DFT results

[HSE06 on r2SCAN geometries] a-InGaZnO (In:Ga:Zn = 1:3:2), O atom (bonded to 1 In and 2 Ga; 2.62 Å from the defect) at an O vacancy holding two H (charge 0; as two H on metals; the missing O was bonded to 1 Ga and 3 Zn; nearest metals Ga at 1.8 Å, Zn at 2.0 Å, Zn at 2.2 Å, Zn at 2.2 Å and Ga at 3.0 Å) (remark: such values missed their lab check; a learned potential made the glass; the sign means little, as η is near 1): quadrupole coupling C_Q of ¹⁷O = -4.92 MHz
[ωB97M-V without VV10//ωB97X-D3(BJ)] gaseous BiBr2, name: bismuth dibromide (remark: not checked against measurements): mean static electronic polarizability = 13.6 Å³
[PBE0-D3(BJ)] gas-phase reaction GaF3(OMe2) → GaF3 + Me2O (remark: this method missed its lab check): bond dissociation enthalpy at 298 K = 117.6 kJ/mol, reaction entropy at 298 K and 1 bar = 143 J/(mol K)
[ωB97M-V without VV10//ωB97X-D3(BJ)] gaseous SbFCl2, name: dichlorofluoroantimony (remark: not checked against measurements): mean static electronic polarizability = 10.0 Å³
[ωB97M-V//ωB97X-D3(BJ)] process SbO(OH)(g) + e⁻ → Sb(OH)(g) + O⁺(g) + 2e⁻ (remark: not checked against measurements): thermochemical threshold energy at 0 K = 18.49 eV
[scalar-relativistic r2SCAN] an isolated pair of neutral C and Mn atoms, lowest electronic state found, spin-unrestricted: expectation value of S² (1.4 Å apart) = 3.93
[DFT (PBEsol)] wurtzite AlN with Be on 8.33% of the cation sites and Si on 8.33% of the cation sites, stress-free, one quasi-random Al40Be4Si4N48 cell (remark: not checked against measurements): lattice constant a = 3.079 Å, lattice constant c = 4.930 Å
[HSE06 hybrid DFT] alpha-stannous oxide, interstitial ruthenium atom (Ruᵢ) (remark: an unsure finite-size correction; a lower state may be missing; less sure for a partly filled d or f shell; a charge may not be stable; this method missed its lab check): transition level above valence band (+2/+1) = 0.16 eV, transition level below conduction band (+2/+1) = 0.19 eV, transition level above valence band (+1/0) = 0.30 eV, transition level below conduction band (+1/0) = 0.04 eV